Simulation summary

DFT-r2SCAN run on AlMn10Si9N20 [P1] finished: density = 4.35 g/cm³, energy above competing phases = 25 meV/atom, cohesive energy = 5.37 eV/atom, states at Fermi level = 0.17 per eV per atom
r2SCAN+rVV10 run on CsZr6GaSi9Te2 [Pmm2] finished: density = 5.56 g/cm³, cohesive energy = 5.42 eV/atom, states at Fermi level = 0.179 per eV per atom
DFT-r2SCAN run on Al4Co2FeMn [R-3m] finished: density = 5.80 g/cm³, energy above competing phases = 67 meV/atom, cohesive energy = 4.31 eV/atom, states at Fermi level = 0.27 per eV per atom
DFT-r2SCAN run on KHf2As3O12 [R-3c] finished: density = 4.65 g/cm³, energy above competing phases = -40 meV/atom, cohesive energy = 5.42 eV/atom